When a film of fluorite CaF$_2$(110) on trigonal SiO$_2$(10$\bar{1}$0) is calculated with r2SCAN+rVV10, the shortest interatomic distance across the interface is 1.60 Å.
When a film of fcc Cu(111) on rhombohedral Ba$_3$As$_2$O$_8$(0001) is calculated with r2SCAN+rVV10, the shortest interatomic distance across the interface is 2.07 Å and the interface dipole is 1.97 eV.